Computed values

At the r2SCAN+rVV10 level, a shorted FeCAP made of (001)-oriented Pca21 Hf₀.₅Zr₀.₅O₂ and W(110) electrodes (8 cation planes thick, ordered alloy, bcc W strained to fit the film, abrupt single-domain model, polarization counted from cubic fluorite, polarized from bottom to top, with one added H atom in the top electrode, one per 79 Å², neutral cell) (remark: not checked against measurements) shows a shortest relaxed distance from the inserted H to a W of 1.88 Å.